DFT results

formula & space group & system & theory & substitutional energy [eV] \\
\hline
C2SiZr & P3m1 & carbon-site arsenic (site 2 of 6), sublattice concentration 1/24 & PET-OMat-S (machine-learned potential) & -0.1 \\